Computed values

tetragonal CaMnC [P42/nnm] | r2SCAN+rVV10 | largest atomic moment 2.94 μB | magnetisation 0.00 T | size of the spin polarisation at Fermi level 0.00 % | lead of parallel spins over the best other order -132 meV per magnetic atom
Ni5Pd4 [I4/mmm] | r²SCAN | largest atomic moment 0.98 μB | magnetisation 0.56 T | size of the spin polarisation at Fermi level 78 % | lead of parallel spins over the best other order 63 meV per magnetic atom
monoclinic Tl3GdI6 [P21/c] | r²SCAN (remark: the magnetic order is undecided) | largest atomic moment 7.01 μB | magnetisation 0.19 T | lead of parallel spins over the best other order 0.0 meV per magnetic atom
Mg3Al4Rh(HPO4)4(PO4)4·8H2O [P1] | r²SCAN (remark: the magnetic order is undecided) | largest atomic moment 0.71 μB | magnetisation 0.02 T | lead of parallel spins over the best other order 0.0 meV per magnetic atom